First-principles data

Rh8ZnSi3 (space group Pm)
functional: r2SCAN
volume: 13.2 Å³/atom

BaGa(BO3)F2 (space group P6_3/m), temperature: 300
functional: Boltzmann equation in PET-MAD, on a structure that the potential relaxed and DFT didn't
mean lattice thermal conductivity at 300 K by the Boltzmann equation in a learned potential: 2.46 W/(m K)
lattice thermal conductivity in its best direction at 300 K by the Boltzmann equation in a learned potential: 2.53 W/(m K)
lattice thermal conductivity in its worst direction at 300 K by the Boltzmann equation in a learned potential: 2.42 W/(m K)
ratio of the best direction's lattice thermal conductivity to the worst's at 300 K by the Boltzmann equation in a learned potential: 1.04
mean lattice thermal conductivity with one isotope of each element at 300 K by the Boltzmann equation in a learned potential: 2.50 W/(m K)
mean width of the phonons, as a share of their frequency, at 300 K by the Boltzmann equation in a learned potential: 2.60 %

MgSc6SiO12 (space group R-3), temperature: 300
functional: Boltzmann equation in r²SCAN
mean lattice thermal conductivity in r2SCAN at 300 K: 16.8 W/(m K)
lattice thermal conductivity in its worst direction at 300 K by the Boltzmann equation in r2SCAN: 16.75 W/(m K)
ratio of the best direction's lattice thermal conductivity to the worst's at 300 K by the Boltzmann equation in r2SCAN: 1.01
mean width of the phonons, as a share of their frequency, at 300 K by the Boltzmann equation in r2SCAN: 1.05 %
share of the lattice thermal conductivity that is tunnelling between modes at 300 K by the Boltzmann equation in r2SCAN: 4.24 %

arsenolite (arsenic trioxide)
functional: HSE06
complexity factor of the electrons in HSE06: 3.9
electron mass in HSE06, in the lightest direction: 1.76 mₑ
electron mass in HSE06, in the heaviest direction: 1.76 mₑ
least vertical distance from the electrons' band to the next, near its edge, in HSE06: 0.00 eV
assured complexity factor of the electrons in HSE06: 3.9
assured density-of-states mass of the electrons in HSE06: 4.34 mₑ

CaReB4 (space group Pbam), gap: own
functional: Meep, on r²SCAN
mask's difference in best focus between two pitches: 5.5 nm
contrast of the mask's dense lines: 97.0 %

HgZn7Se4S4 (space group P-42m)
functional: r2SCAN
net moment: 0.00 μB/atom

Na2Sn2S3 (space group Cm), (011) facet
functional: r²SCAN+rVV10
surface energy: 0.39 J/m2

nickel oxide (space group Fm-3m), temperature: 300, grain: 20
functional: Boltzmann equation in PET-OMat, on a structure that the potential relaxed and DFT didn't
mean lattice thermal conductivity in grains of 20 nm at 300 K by the Boltzmann equation in a learned potential: 8.61 W/(m K)

Be5Si3 (space group P3m1)
functional: PBEsol
energy of formation: 0.33 eV/atom

CaZnPt2O6 (space group Cmmm)
functional: r2SCAN
bulk modulus: 190 GPa

SrLaNiO4 (space group I4mm)
functional: r2SCAN
density: 6.42 g/cm³
energy above competing phases: 10 meV/atom
cohesive energy: 5.76 eV/atom
states at Fermi level: 0.07 per eV per atom

InAl2Sb3 (space group P3m1)
functional: HSE06
theoretical least direct gap: 1.43 eV

Au2InSb (space group Pm)
functional: r2SCAN
density: 11.85 g/cm³
energy above competing phases: 43 meV/atom
cohesive energy: 3.07 eV/atom
states at Fermi level: 0.39 per eV per atom

NaLa2BiSeS (space group R3m)
functional: HSE06
theoretical band gap: 1.02 eV

tetraarsenic tetrasulfide (space group P2_1/c)
functional: HSE06+D3
theoretical least direct gap: 2.52 eV
density: 3.84 g/cm³
energy above competing phases: 26 meV/atom
experiment: density = 3.51 g/cm³ (red, monoclinic (realgar))

ZrBeBC (space group P-3m1)
functional: r2SCAN
phonon-limited resistivity at 300 K: 30.8 μΩ cm